Calculated properties

B2GP-PLYP-D3(BJ)//ωB97X-D3(BJ) predicts that the electron-induced heterolytic cleavage GeH(OH) → Ge(OH)⁺ + H⁻ in the gas phase (remark: not checked against measurements) has a 0 K thermochemical threshold energy of 9.09 eV.